Computed values

Calculations on a hexagonal Pt3Cu5(0001) slab (P6_3/mmc) (slab: large) with BEEF-vdW, on RPBE's structures yield a ΔE_ads of H* (DFT, BEEF-vdW) of -0.28 eV, a CO adsorption energy (BEEF-vdW) of -1.29 eV and a hydrogen adsorption energy minus CO adsorption energy calculated with the BEEF-vdW functional of 1.01 eV.

With BEEF-vdW, on RPBE's structures, we obtain for a rhombohedral ScTa2C3(10-17) slab (R3m) a ΔE_ads of H* (DFT, BEEF-vdW) of -0.65 eV.

With BEEF-vdW, on RPBE's structures, we obtain for a trigonal Ti9C4O2(10-14) slab (P-3c1) a ΔE_ads of H* (DFT, BEEF-vdW) of -1.05 eV.

Calculations on an orthorhombic RuSi(0 1 1) slab (Pnma) with BEEF-vdW, on RPBE's structures yield a ΔE_ads of H* (DFT, BEEF-vdW) of -0.23 eV.